Within r2SCAN+D3, Sb<sub>6</sub>O<sub>13</sub> [C2] is found to have a volume of 14.5 Å³ per atom.